Calculated properties

| formula | symmetry | theory | result |
|---|---|---|---|
| GaW3C2 | P6_3/mmc | PET-OMAD-S (machine-learned potential) | C44 136.2 GPa; Poisson's ratio (Voigt–Reuss–Hill average) 0.334; polycrystalline longitudinal elastic wave velocity vl 4.932 km s⁻¹; isotropic aggregate VS 2.463 km s⁻¹; ΘD (elastic) 357.9 K |
| Na2CsAs | Fm-3m | DFT (LDA) | C44 3.60 GPa; Poisson's ratio (Voigt–Reuss–Hill average) 0.359 |
| CaGeC2O6 | R-3 | MACE-MPA-0 (machine-learned potential) | C44 27.52 GPa; Poisson's ratio (Voigt–Reuss–Hill average) 0.335; polycrystalline longitudinal elastic wave velocity vl 5.979 km s⁻¹; isotropic aggregate VS 2.978 km s⁻¹; ΘD (elastic) 426.7 K |
| Nb2Mg4S9 | P6_3/m | MACE-MPA-0+D3(BJ) (machine-learned potential) | C44 19.32 GPa; Poisson's ratio (Voigt–Reuss–Hill average) 0.339; polycrystalline longitudinal elastic wave velocity vl 5.819 km s⁻¹; isotropic aggregate VS 2.871 km s⁻¹; ΘD (elastic) 352.0 K |
| CuSr2Sb | Fm-3m | DFT (r2SCAN) | C44 19.07 GPa; Poisson's ratio (Voigt–Reuss–Hill average) 0.243; polycrystalline longitudinal elastic wave velocity vl 3.696 km s⁻¹; isotropic aggregate VS 2.153 km s⁻¹; ΘD (elastic) 228.4 K |
| Pt2MnTi | P4/mmm | PET-OMat-S (machine-learned potential) | C44 137.7 GPa; Poisson's ratio (Voigt–Reuss–Hill average) 0.247; polycrystalline longitudinal elastic wave velocity vl 4.838 km s⁻¹; isotropic aggregate VS 2.804 km s⁻¹; ΘD (elastic) 382.1 K |
| Ti4CoCu | P4/mmm | MACE-MPA-0 (machine-learned potential) | C44 76.58 GPa; Poisson's ratio (Voigt–Reuss–Hill average) 0.342; polycrystalline longitudinal elastic wave velocity vl 6.269 km s⁻¹; isotropic aggregate VS 3.069 km s⁻¹; ΘD (elastic) 416.4 K |
| Cs3K3P2 | R-3m | MACE-MPA-0 (machine-learned potential) | C44 5.44 GPa; Poisson's ratio (Voigt–Reuss–Hill average) 0.371 |